Computed values

| Compound | Theory | Minimum interfacial distance [Å] | Dipole potential step across the interface [eV] |
|---|---|---|---|
| film of CoSi(100) (P2₁3) on LiI(100) (Fm-3m) | r2SCAN+rVV10 | 2.67 | 1.40 |
| film of Ti₃Al(0001) (P6₃/mmc) on BaAl₂O₄(0001) (P6₃22) | r2SCAN+rVV10 | 2.03 | 1.39 |
| film of LiZn(100) (Fd-3m) on HfGeO₄(001) (I4₁/a) | r2SCAN+rVV10 | 1.85 | -0.52 |
| film of Ag(111) (Fm-3m) on As₂O₅(101) (P2₁2₁2₁) | r2SCAN+rVV10 | 2.26 | -1.24 |